PET-OMAD-S (machine-learned potential) predicts that Zr3Bi2Ga [Cmcm] has a lowest optical phonon at the zone centre (negative if imaginary) of 27.70 cm⁻¹. PET-OMat-S (machine-learned potential) predicts that HfIr5Al4 [P4/mmm, tetragonal] has a lowest optical phonon at the zone centre (negative if imaginary) of 47.51 cm⁻¹. optPBE-vdW predicts that C10H16N4O4 [P21/c, monoclinic] has a lowest optical phonon at the zone centre (negative if imaginary) of 22.06 cm⁻¹. PET-OMat-S (machine-learned potential) gives RuCuP [F-43m, cubic] a lowest optical phonon at the zone centre (negative if imaginary) of 212.7 cm⁻¹. DFT (PBEsol) gives ordered ZnSe0.2Te0.8 [I-4m2, tetragonal] a lowest optical phonon at the zone centre (negative if imaginary) of 42.55 cm⁻¹. PET-MAD-S 1.6 (machine-learned potential) predicts that zinc silicon nitride [R3m, rhombohedral] (on the lattice of ZnGeN2) has a lowest optical phonon at the zone centre (negative if imaginary) of 183.8 cm⁻¹. DFT (PBEsol) gives Sc5C3N [P63mc, hexagonal] a lowest optical phonon at the zone centre (negative if imaginary) of 36.97 cm⁻¹. DFT (PBEsol) gives Rb2FeSe2 [Ibam, orthorhombic] a lowest optical phonon at the zone centre (negative if imaginary) of 52.63 cm⁻¹. SG4 predicts that In2SnI4 [C2/m, monoclinic] has a lowest optical phonon at the zone centre (negative if imaginary) of 29.06 cm⁻¹. SevenNet-l3i5 (machine-learned potential) gives TiNb3CrN5 [Imm2, orthorhombic] a lowest optical phonon at the zone centre (negative if imaginary) of -92.60 cm⁻¹. PET-OMat-S (machine-learned potential) predicts that ordered HgS0.4Te0.6 [I-4m2, tetragonal] has a lowest optical phonon at the zone centre (negative if imaginary) of 13.96 cm⁻¹. EAM (force field) gives Fe7Pt [I4/mmm, tetragonal] a lowest optical phonon at the zone centre (negative if imaginary) of 129.2 cm⁻¹. SevenNet-l3i5 (machine-learned potential) predicts that TaIrNi2 [P4/mmm, tetragonal] has a lowest optical phonon at the zone centre (negative if imaginary) of 92.18 cm⁻¹. PET-MAD-S 1.6 (machine-learned potential) predicts that Hf2AlC MAX phase [P63/mmc, hexagonal] has a lowest optical phonon at the zone centre (negative if imaginary) of 55.04 cm⁻¹. DFT (r2SCAN) gives HfAu2 [I4/mmm, tetragonal] (at 3 GPa) a lowest optical phonon at the zone centre (negative if imaginary) of 98.93 cm⁻¹. PET-OMat-S+D3(BJ) (machine-learned potential) predicts that C2H6N10O2 [P-1, triclinic] has a lowest optical phonon at the zone centre (negative if imaginary) of 63.57 cm⁻¹. PET-MAD-S 1.6 (machine-learned potential) gives HfTiCu [P4/nmm, tetragonal] a lowest optical phonon at the zone centre (negative if imaginary) of 83.53 cm⁻¹. SevenNet-l3i5 (machine-learned potential) gives In4Ga3N6Sb [R3m, rhombohedral] a lowest optical phonon at the zone centre (negative if imaginary) of 26.21 cm⁻¹. PET-OMat-S (machine-learned potential) predicts that AgAl3As2Se2 [P-4m2, tetragonal] has a lowest optical phonon at the zone centre (negative if imaginary) of 41.09 cm⁻¹. DFT (PBEsol) gives La2Pd2AlInGa4 [Pmm2] a lowest optical phonon at the zone centre (negative if imaginary) of 53.39 cm⁻¹. vdW-DF2 predicts that SrZnO2 [R-3m] has a lowest optical phonon at the zone centre (negative if imaginary) of 112.3 cm⁻¹. SevenNet-l3i5+D3(BJ) (machine-learned potential) gives KLaTi2O6 [C2/m, monoclinic] a lowest optical phonon at the zone centre (negative if imaginary) of -28.09 cm⁻¹. PET-OMat-S (machine-learned potential) predicts that Y4Cu2ZnGa [R-3m, rhombohedral] has a lowest optical phonon at the zone centre (negative if imaginary) of 66.77 cm⁻¹. PET-MAD-S 1.6 (machine-learned potential) gives Li2CuTaS4 [Pc, monoclinic] a lowest optical phonon at the zone centre (negative if imaginary) of 57.94 cm⁻¹.